Simulation summary

Q: What does DFT (PBEsol) give for Zr5AlSi2N (#15)?
A: The 300 K nanowire resistivity for a square cross section 8 nm on a side is 115.6 micro-ohm cm.